r²SCAN predicts that a copper-for-cobalt substitution (Cu_Co) in AuCo₂Sn₄ (space group R3̄m, rhombohedral) (1/8 substitution) has a density of states within about 0.4 eV of the Fermi energy of 0.488 states/eV per atom.
MGGAC gives FeRu₅Sc₆ (space group Immm, orthorhombic) (remark: doubtful: the cells may be in different spin or electronic states, so their differences needn't come from the stated change) a density of states within about 0.4 eV of the Fermi energy of 0.691 states/eV per atom, a spin polarisation of the electronic states near the Fermi level of -32.22 % and a largest local magnetic moment (spin contribution) of 3.073 Bohr magnetons.